When a neutral P atom on As's site in clean InAs (111)B substrate with the (2×2) surface structure (slab model with a 1.92 nm² lateral cell) is calculated with ωB97M-V//r2SCAN+rVV10 (remark: r2SCAN+rVV10 missed its lab check), the segregation energy from the fifth atomic layer to an adatom's place (negative if favourable) is 0.12 eV, the segregation energy from the fifth atomic layer to the top atomic layer (a site that bears an adatom) (negative if favourable) is 0.03 eV, the segregation energy from the fifth atomic layer to the top atomic layer (a threefold site) (negative if favourable) is 0.17 eV and the segregation energy from the fifth atomic layer to the third atomic layer (negative if favourable) is -0.07 eV.

We ran r2SCAN+rVV10 on a neutral Zn atom on In's site in bare InN(0001)-2×2 surface with In adatoms (slab model with a 1.30 nm² lateral cell) (remark: this method missed its lab check; the polar slab has an unscreened field; the reference's carrier lies at the surface, so it depends on that one's depth) and found that its segregation energy from the fifth atomic layer to an adatom's place (negative if favourable) is -0.10 eV, its segregation energy from the fifth atomic layer to the top atomic layer (a threefold site) (negative if favourable) is -0.74 eV and its segregation energy from the fifth atomic layer to the third atomic layer (negative if favourable) is -0.24 eV.